First-principles data

formula & case & method & remark & result \\
\hline
the reaction Mo(CH2CHCHCH)* → Mo* + CH2CHCHCH* on Mo(110) & - & RPBE//rev-vdW-DF2 & this method puts whole depositions too far uphill & ΔE of reaction with adsorbates at infinite separation -0.14 eV \\
MgAl₂O₄ glass & reaction Al-O + H2O → Al-OH + H-O of one molecule with one Al-O bond, one representative bond, d(Al–O) = 1.78 Å, forming ∠Al–O–Al = 112° and 117°, attacked Al bound to 4 O, leaving O to 3 Al & r2SCAN on r2SCAN+rVV10 geometries & the same calculation in r2SCAN+rVV10 missed its lab check on reaction energies; a learned potential made the glass; other bonds change too; the search is unsure in glasses with a metal; the attacked bond doesn't fully break & reaction energy relative to the gas-phase molecule and the pristine glass (negative = exothermic) 1.02 eV \\
elementary step CH₂NC(CH₂)N* + * → CH₂CN* + CH₂N* on Si-terminated NiSi₂(111) & - & rev-vdW-DF2 & not checked against measurements & ΔE of reaction with adsorbates at infinite separation 0.48 eV \\
clean (0001) facet of Ru & reaction Ru(chd)(CO)3 → C9H7O3Ru* + H* (by C-H scission; Ru(chd)(CO)3 = tricarbonyl(1,3-cyclohexadiene)ruthenium), surface cell area 1.01 nm² & optB88-vdW//r2SCAN+rVV10 & not checked against measurements & final-state energy with products adsorbed, relative to reactants at infinite separation -2.72 eV \\
GeSe₂ glass & reaction Se-Se + HF → Se-F + H-Se of one molecule with one Se-Se bond, at one 2.36 Å bond picked as typical, with the attacked Se bonded to 1 Se and 1 Ge, and the leaving Se to 1 Ge and 1 Se at an angle of 98° to the bond & rev-vdW-DF2 on r2SCAN+rVV10 geometries & the same calculation in r2SCAN+rVV10 missed its lab check on reaction energies; a learned potential made the glass; the attacked bond doesn't fully break & reaction energy relative to the gas-phase molecule and the pristine glass (negative = exothermic) 1.04 eV \\
dissociation of adsorbed SiHCl into adsorbed SiH and Cl on Rh(111) & - & rev-vdW-DF2 & not checked against measurements & ΔE of reaction with adsorbates at infinite separation -0.50 eV \\
elementary step SiFI₃* + * → SiI₃* + F* on C54-TiSi₂(111) with Si termination & - & RPBE//rev-vdW-DF2 & not checked against measurements & ΔE of reaction with adsorbates at infinite separation -0.65 eV \\
amorphous Si3N4 with 4.3 NH2 and 4.3 NH per nm² & etch step (*N)2SiF2 + HF(g) → (*N)SiF3 + *NH (HF breaking the Si-N back bond, with a neighbouring group of the surface as the proton's relay; once the site has reacted with 1 HF; the site also has a dative bond to *NH), at the Si that starts bonded to F at 1.64, F at 1.68, N at 1.86, N at 1.96 and N at 1.97 Å, whose 1.86 Å bond breaks, 1.16 nm² cell & rev-vdW-DF2//r2SCAN+rVV10 & not checked against measurements; its edge-sharing tetrahedra may be unusually reactive; one patch of a glass that a learned potential made; one site of one small amorphous model; other bonds change too; the surface is metastable, as it has a lower form & E(product) − E(separated reactants) -3.58 eV \\
reaction iPr-amd* → CH3CH(CH2)NC(CH3)NCH(CH3)CH3* + H* on Co/Si-terminated CoSi(100) & iPr-amd: N,N'-diisopropylacetamidinate & r2SCAN+rVV10//rev-vdW-DF2 & not checked against measurements; the slab's lower magnetic state isn't used & ΔE of reaction with adsorbates at infinite separation -0.01 eV \\
W(110) with 3.5 Cl per nm² on its terrace & etch step *WCl5 + *Cl → WCl6(g) (the W is an adatom, and takes Cl from the terrace), 1.13 nm² cell & RPBE//r2SCAN+rVV10 & not checked against measurements & net reaction energy after product desorption 4.38 eV \\
otherwise H-covered Si(001)-2×1 & reaction GeH2* → Ge* + H2(g) (elimination from an adsorbed fragment; the group's H leaves with one of its own H atoms) bridging the two atoms of one dimer (Si and Si), 2.36 nm² cell & HSE06-D3(BJ)//r2SCAN+rVV10 & not checked against measurements & energy of reaction to the separated products 1.01 eV \\
reaction Ni(tmeda)Cl* → NiCl* + tmeda* on Al/Ni-terminated NiAl(110) & tmeda: tetramethylethylenediamine & optB88-vdW//rev-vdW-DF2 & this method puts whole depositions too far uphill & ΔE of reaction with adsorbates at infinite separation 0.24 eV \\
reaction Mo(N(CH3)2)* → Mo* + N(CH3)2* on Si-terminated hexagonal MoSi2(10-11) & - & rev-vdW-DF2 & this method puts whole depositions too far uphill & ΔE of reaction with adsorbates at infinite separation 0.43 eV \\
dissociation of adsorbed BH₃ into adsorbed BH₂ and H on Co(0001) & - & rev-vdW-DF2 & not checked against measurements & ΔE of reaction with adsorbates at infinite separation 0.05 eV \\
amorphous Si4O5N2 & reaction Si-O + H2O → Si-OH + H-O of one molecule with one Si-O bond, at one 1.62 Å bond picked as typical, with the attacked Si bonded to 3 O and 1 N, and the leaving O to 2 Si at an angle of 124° to the bond & r2SCAN+rVV10 & this method missed its lab check on reaction energies; a learned potential made the glass; the attacked bond doesn't fully break & reaction energy relative to the gas-phase molecule and the pristine glass (negative = exothermic) 1.12 eV \\
amorphous Al₂O₃ with 7.2×10¹⁴ OH/cm² & reaction O-H* + MoCp2H2 → O-MoH(C5H5)2* + H2 (MoCp2H2 = bis(cyclopentadienyl)dihydridomolybdenum), surface cell area 1.11 nm² & rev-vdW-DF2//r2SCAN+rVV10 & not checked against measurements; one patch of a glass that a learned potential made; the slab has a lower form & reaction energy to the fully separated products, referenced to the separated reactants -0.11 eV \\